First-principles data

With GGA-PBEsol, we obtain for LaAuGa2Al4 [P4/mmm, tetragonal] a bulk elastic modulus of 91 GPa.
With MACE-MPA-0 (machine-learned potential), we obtain for LiZrPt2 [P4/mmm, tetragonal] a bulk elastic modulus of 147 GPa.
When Rb (cubic, Im-3m) is measured, the bulk modulus is 2.6 GPa (298 K). Calculations on Rb [I4/mmm, tetragonal] with vdW-DF yield a bulk elastic modulus of 7 GPa.
Calculations on CdMg3Se4 [I-42m, tetragonal] with GGA-PBEsol yield a bulk elastic modulus of 49 GPa.
With r²SCAN, we obtain for TaRu4Au [F-43m] a bulk elastic modulus of 266 GPa.
With PET-OMAD-S (machine-learned potential), we obtain for W3CAs [Cmcm, orthorhombic] (remark: doubtful: the cell is unstable against strain in DFT) a bulk elastic modulus of 240 GPa.
Calculations on TaCo [Cmcm, orthorhombic] with GGA-PBEsol yield a bulk elastic modulus of 249 GPa.
With r²SCAN, we obtain for CaCrCl6 [R-3] a bulk elastic modulus of 27 GPa.
Calculations on AuZn3 [Pmm2, orthorhombic] with PET-OMAD-S (machine-learned potential) yield a bulk elastic modulus of 111 GPa.
With PET-OMat-S (machine-learned potential), we obtain for Ga2B3As3Sb2 [Imm2, orthorhombic] a bulk elastic modulus of 80 GPa.
With r²SCAN, we obtain for Al3BAs4 [Cm] a bulk elastic modulus of 85 GPa.
With SevenNet-0 (machine-learned potential), we obtain for Co7LiCu4 [Pmm2, orthorhombic] a bulk elastic modulus of 142 GPa.
Calculations on PSF3 [Pmn2_1, orthorhombic] with SevenNet-0+D3(BJ) (machine-learned potential) (remark: doubtful: it relaxed to a cell whose proportions differ from the given one's by over 8%) yield a bulk elastic modulus of 8 GPa.
Calculations on Hf5Mo4 [P-3m1, trigonal] with r²SCAN yield a bulk elastic modulus of 148 GPa.
With SevenNet-0 (machine-learned potential), we obtain for Al6As3Sb2Bi [C2/m, monoclinic] a bulk elastic modulus of 62 GPa.
With PET-MAD-S 1.6 (machine-learned potential), we obtain for Mg5Ag6Pb [Immm, orthorhombic] a bulk elastic modulus of 66 GPa.